First-principles data

r2SCAN run on tetragonal AuCoY₂C [P4/mmm, no. 123] finished: plasma frequency = 3.41 eV, root-mean-square Fermi velocity = 4.48 ×10⁵ m/s, resistivity–mean free path product (ρλ) = 19.7 ×10⁻¹⁶ Ω m², lowest Drude plasma frequency = 3.36 eV, largest principal value of ω_p = 3.49 eV, resistivity–mean free path product along the best axis = 19.3 ×10⁻¹⁶ Ω m²
r2SCAN run on orthorhombic Al₃Ni₄Zr₂ [Cmce, no. 64] finished: DOS at E_F = 0.77 per eV per atom
r2SCAN+rVV10 run on C4H14N16O2 [P-1] finished: effective mass of electrons = 36.00 mₑ
r2SCAN+rVV10 run on orthorhombic C₂H₈N₂O₃ [Pna2₁, no. 33] finished: C 2p PDOS per atom integrated over occupied states = 3.2, carbon 2p band centre (filled states only, valence band top at zero) = -4.70 eV, H 1s PDOS per atom integrated over occupied states = 0.6, hydrogen 1s band centre (filled states only, valence band top at zero) = -5.47 eV, O 2p PDOS per atom integrated over occupied states = 4.5, oxygen 2p band centre (filled states only, valence band top at zero) = -2.87 eV
r2SCAN shifted to the HSE06 gap run on tetragonal IrFr₂F₆ [I4/mmm, no. 139] finished: calculated onset–gap separation (E_onset − E_gap) = 3.59 eV, direct absorption onset at α = 10 μm⁻¹ = 5.91 eV, linear absorption coefficient (direct transitions, 589 nm) = 0.00 per μm, theoretical maximum power conversion efficiency of a 0.5 μm thick solar cell from direct absorption = 1.1 %
r2SCAN run on NdAu3Al7 [R-3c] finished: orbital-resolved DOS at E_F for Nd 5d (eV⁻¹ per Nd atom) = 0.30, orbital-resolved DOS at E_F for Au 5d (eV⁻¹ per Au atom) = 0.037, orbital-resolved DOS at E_F for Al 3p (eV⁻¹ per Al atom) = 0.15
r2SCAN+rVV10 run on rhombohedral PaY₃Rb₄S₈ [R3̄m, no. 166] finished: formation enthalpy = -2.0 eV atom⁻¹
r2SCAN run on YNiGa3 [I-4m2] finished: orbital-resolved DOS at E_F for Y 4d (eV⁻¹ per Y atom) = 0.70, orbital-resolved DOS at E_F for Ni 3d (eV⁻¹ per Ni atom) = 0.69, orbital-resolved DOS at E_F for Ga 4s (eV⁻¹ per Ga atom) = 0.022, orbital-resolved DOS at E_F for Ga 4p (eV⁻¹ per Ga atom) = 0.25
r2SCAN run on monoclinic SnAu₈Cu₂ [C2/m, no. 12] finished: mean Bader atomic volume of copper = 11.1 Å3, mean Bader atomic volume of gold = 18.5 Å3, mean Bader atomic volume of tin = 16.9 Å3
r2SCAN run on Sr2(OH)2ICl [P3m1] finished: electron density-of-states effective mass = 0.42 mₑ, N_c at 300 K = 6.9e+18 cm^-3, E_CB2 − E_CB1 = 1.24 eV, hole eff. mass = 1.6 mₑ, effective hole mass for density of states calculations = 4.0 mₑ, valence band effective density of states N_v at 300 K = 2e+20 cm^-3
r2SCAN+U+rVV10 run on monoclinic MnBi₂Br₈ [C2/m, no. 12] finished: formation enthalpy = -0.9 eV atom⁻¹
r2SCAN run on YRh2Sb [P21/m] finished: principal component of the electric field gradient at the yttrium site = -3.22 ×10²¹ V/m², Y-site field-gradient asymmetry parameter = 0.47, principal component of the electric field gradient at the antimony site = 9.34 ×10²¹ V/m², Sb-site field-gradient asymmetry parameter = 0.02, abs(C_Q) for Sb = 123 MHz, highest zero-field quadrupole resonance frequency of the Sb nuclei = 36.8 MHz
r2SCAN+rVV10 run on monoclinic C₄H₁₄N₂O₆P₂Zn₂ [P2₁/c, no. 14] finished: formation enthalpy = -0.9 eV atom⁻¹
r2SCAN run on pyrochlore Os₂KO₆ finished: formation enthalpy = -1.3 eV atom⁻¹
r2SCAN run on orthorhombic FeY₃ [Pnma, no. 62] finished: net magnetization = 0.0 μB per atom
r2SCAN run on hexagonal Ru₃LuB₂ [P6/mmm, no. 191] finished: formation enthalpy = -0.5 eV atom⁻¹
r2SCAN run on PN2H [P212121] finished: effective mass of electrons = 1.00 mₑ
r2SCAN+U+rVV10 run on triclinic NH₄CoBr₃ [P1̄, no. 2] finished: E above hull = 10 meV atom⁻¹, theoretical density = 3.63 g/cm³
HSE06 run on Ti5O8 [P1] finished: calculated VBM–CBM gap = 1.5 eV
r2SCAN run on tetragonal MgSr₈ [I4/mmm, no. 139] finished: plasma frequency = 2.47 eV, root-mean-square Fermi velocity = 3.35 ×10⁵ m/s, resistivity–mean free path product (ρλ) = 29.3 ×10⁻¹⁶ Ω m², lowest Drude plasma frequency = 2.26 eV, largest principal value of ω_p = 2.84 eV, resistivity–mean free path product along the best axis = 23.2 ×10⁻¹⁶ Ω m²
r2SCAN run on trigonal SnMg₂Rb₃F₉ [P3̄m1, no. 164] finished: E(VB) − E(VB−1) = 2.75 eV
r2SCAN run on tetragonal Bi₂Pt₇PdAs₂ [I4/mmm, no. 139] finished: DOS at the Fermi level (SOC included) = 0.54 per eV per atom
r2SCAN run on hexagonal ZnNb₄C₂As [P6̄m2, no. 187] finished: C11 = 334 GPa, C12 = 94.7 GPa, C13 = 125 GPa, C33 = 276 GPa, C44 = 132 GPa
r2SCAN run on tetragonal GaZn₂SrSi [I4mm, no. 107] finished: minimum gallium–silicon bond distance d_min = 2.49 Å, minimum zinc–silicon bond distance d_min = 2.56 Å, minimum strontium–silicon bond distance d_min = 3.26 Å